At the HSE06 level, C_O–Ca_Ga in β-Ga2O3 (space group C2/m, No. 12) (energetically preferred configuration in each charge state) (remark: the pair may not be bound; the supercell may bias an open shell's anisotropy; not checked against measurements) shows a slope of defect formation energy vs. (001) biaxial tensile strain, charge state -2, Fermi level at VBM of -386 meV/% and a dE_f/dε (uniaxial stress ∥ [100], tensile ε > 0, q = -2, E_F = E_VBM) of -104 meV/%.

According to HSE06, Ti on Zr's site next to interstitial O in monoclinic ZrO2 (space group P21/c) (in its lowest form at each charge) (remark: the supercell may bias an open shell's anisotropy; not checked against measurements) has a slope of defect formation energy vs. (001) biaxial tensile strain, charge state +1, Fermi level at VBM of 95 meV/% and a dE_f/dε (uniaxial stress ∥ [100], tensile ε > 0, q = +1, E_F = E_VBM) of 12 meV/%.